MoO2Cl2 adsorbed on Ge(111)-(1×1)-H with monolayer H termination of the top Ge atoms, 0.80 intact molecules per nm² by r2SCAN+rVV10 => surface distortion energy 0.01 eV, distortion energy of the adsorbate, E_dist,ads 0.02 eV, interaction energy between the distorted adsorbate and distorted surface -0.36 eV, non-local dispersion part of the adsorption energy -0.25 eV, change in zero-point energy upon adsorption 0.01 eV, highest harmonic vibrational frequency of the adsorbate 1027 1/cm
SiMe2(NMe2)2 adsorbed on bare MgO(100), coverage 0.71 per nm², intact by r2SCAN+rVV10 => surface distortion energy 0.20 eV, distortion energy of the adsorbate, E_dist,ads 0.55 eV, interaction energy between the distorted adsorbate and distorted surface -1.72 eV, non-local dispersion part of the adsorption energy -0.60 eV
WF6 on GaN(0001) where there are three F to every four outermost Ga atoms, 0.95 intact molecules per nm² by r2SCAN+rVV10 (remark: the slab has an unscreened polarization field; a bond of the surface opens) => surface distortion energy 1.15 eV, distortion energy of the adsorbate, E_dist,ads 2.30 eV, interaction energy between the distorted adsorbate and distorted surface -4.80 eV, non-local dispersion part of the adsorption energy -0.43 eV
Si(OEt)4 adsorbed on bare Pd(111), 0.95 intact molecules per nm² by r2SCAN+rVV10 => surface distortion energy 0.02 eV, distortion energy of the adsorbate, E_dist,ads 0.18 eV, interaction energy between the distorted adsorbate and distorted surface -1.91 eV, non-local dispersion part of the adsorption energy -0.99 eV
C2H6 on the unpassivated (10-10) face of wurtzite ZnO, 0.75 intact molecules per nm² by r2SCAN+rVV10 => surface distortion energy 0.02 eV, distortion energy of the adsorbate, E_dist,ads 0.05 eV, interaction energy between the distorted adsorbate and distorted surface -0.54 eV, non-local dispersion part of the adsorption energy -0.21 eV
Sn(NMe2)4 adsorbed on bare monoclinic HfO2(001), 0.95 intact molecules per nm² by r2SCAN+rVV10 (remark: the clean slab may have lower forms) => surface distortion energy 1.20 eV, distortion energy of the adsorbate, E_dist,ads 1.94 eV, interaction energy between the distorted adsorbate and distorted surface -7.56 eV, non-local dispersion part of the adsorption energy -1.11 eV
hexafluoroacetylacetone (enol) adsorbed on a free monolayer of WSe2, 0.66 intact molecules per nm² by r2SCAN+rVV10 => surface distortion energy 0.00 eV, distortion energy of the adsorbate, E_dist,ads 0.02 eV, interaction energy between the distorted adsorbate and distorted surface -0.60 eV, non-local dispersion part of the adsorption energy -0.45 eV
aniline adsorbed on Pt(111), with a quarter layer of O in fcc hollows (2×2), 0.94 intact molecules per nm² by r2SCAN+rVV10 (remark: a bond of the surface opens) => surface distortion energy 5.01 eV, distortion energy of the adsorbate, E_dist,ads 6.94 eV, interaction energy between the distorted adsorbate and distorted surface -13.99 eV, non-local dispersion part of the adsorption energy -0.86 eV
HNMe2 adsorbed on hydroxylated α-Al2O3(0001), with 5.1 terminal OH and 5.1 bridging OH per nm², 0.73 intact molecules per nm² by r2SCAN+rVV10 (remark: at best metastable, as a reacted form is lower in r2SCAN+rVV10; a bond of the surface opens) => surface distortion energy 1.25 eV, distortion energy of the adsorbate, E_dist,ads 0.10 eV, interaction energy between the distorted adsorbate and distorted surface -2.74 eV, non-local dispersion part of the adsorption energy -0.36 eV
MeOH adsorbed on zinc-blende ZnS(110), with one H2S for each top Zn, a third of them split into SH and H, 0.82 intact molecules per nm² by r2SCAN+rVV10 (remark: the surface is metastable, as it has a lower form) => surface distortion energy 0.13 eV, distortion energy of the adsorbate, E_dist,ads 0.02 eV, interaction energy between the distorted adsorbate and distorted surface -0.76 eV, non-local dispersion part of the adsorption energy -0.14 eV, change in zero-point energy upon adsorption 0.04 eV, highest harmonic vibrational frequency of the adsorbate 3377 1/cm
HfI4 adsorbed on bare cubic TaN(100), distorted, coverage 0.65 per nm², intact by r2SCAN+rVV10 (remark: distant slab atoms move, so it may depend on the cell's size; the thin slab distorts; the surface is metastable, as it has a lower form) => surface distortion energy 1.42 eV, distortion energy of the adsorbate, E_dist,ads 2.73 eV, interaction energy between the distorted adsorbate and distorted surface -8.69 eV, non-local dispersion part of the adsorption energy -1.13 eV, change in zero-point energy upon adsorption 0.02 eV, highest harmonic vibrational frequency of the adsorbate 166 1/cm
OH precursor or reactant on an unpassivated β-Si3N4(10-10) surface, 0.76 intact molecules per nm² by r2SCAN+rVV10 => surface distortion energy 0.98 eV, distortion energy of the adsorbate, E_dist,ads 0.01 eV, interaction energy between the distorted adsorbate and distorted surface -6.61 eV, non-local dispersion part of the adsorption energy -0.04 eV, change in zero-point energy upon adsorption 0.15 eV, highest harmonic vibrational frequency of the adsorbate 3842 1/cm
AlMe2(OiPr) adsorbed on hydroxylated β-Ga2O3(010), with 5.8 terminal OH and 5.8 bridging OH per nm², 0.73 intact molecules per nm² by r2SCAN+rVV10 (remark: a bond of the surface opens) => surface distortion energy 1.97 eV, distortion energy of the adsorbate, E_dist,ads 1.38 eV, interaction energy between the distorted adsorbate and distorted surface -5.57 eV, non-local dispersion part of the adsorption energy -0.66 eV
SiH2(NHtBu)2 adsorbed on Si(110), with one H on each top Si atom, 0.60 intact molecules per nm² by r2SCAN+rVV10 => surface distortion energy 0.01 eV, distortion energy of the adsorbate, E_dist,ads 0.01 eV, interaction energy between the distorted adsorbate and distorted surface -0.51 eV, non-local dispersion part of the adsorption energy -0.39 eV
acetic acid adsorbed on hydroxylated monoclinic ZrO2(001), with 7.5 bridging OH per nm², 0.93 intact molecules per nm² by r2SCAN+rVV10 (remark: at best metastable, as a reacted form is lower in r2SCAN+rVV10) => surface distortion energy 0.35 eV, distortion energy of the adsorbate, E_dist,ads 0.21 eV, interaction energy between the distorted adsorbate and distorted surface -1.91 eV, non-local dispersion part of the adsorption energy -0.26 eV
PH3 on AlN(10-10) capped by one F per surface Al and one H per surface N, 1.08 intact molecules per nm² by r2SCAN+rVV10 => surface distortion energy 0.02 eV, distortion energy of the adsorbate, E_dist,ads 0.01 eV, interaction energy between the distorted adsorbate and distorted surface -0.43 eV, non-local dispersion part of the adsorption energy -0.15 eV, change in zero-point energy upon adsorption 0.04 eV, highest harmonic vibrational frequency of the adsorbate 2437 1/cm
BF3 + bare rutile SnO2(110) system, 0.78 intact molecules per nm² by r2SCAN+rVV10 (remark: at best metastable, as a reacted form is lower in r2SCAN+rVV10) => surface distortion energy 0.57 eV, distortion energy of the adsorbate, E_dist,ads 1.88 eV, interaction energy between the distorted adsorbate and distorted surface -3.52 eV, non-local dispersion part of the adsorption energy -0.30 eV, change in zero-point energy upon adsorption 0.04 eV, highest harmonic vibrational frequency of the adsorbate 1341 1/cm
H2 on the (111) face of fluorinated bixbyite In2O3 with 3.4 bridging F/nm², 0.56 intact molecules per nm² by r2SCAN+rVV10 => surface distortion energy 0.00 eV, distortion energy of the adsorbate, E_dist,ads 0.00 eV, interaction energy between the distorted adsorbate and distorted surface -0.15 eV, non-local dispersion part of the adsorption energy -0.05 eV, change in zero-point energy upon adsorption 0.08 eV, highest harmonic vibrational frequency of the adsorbate 4273 1/cm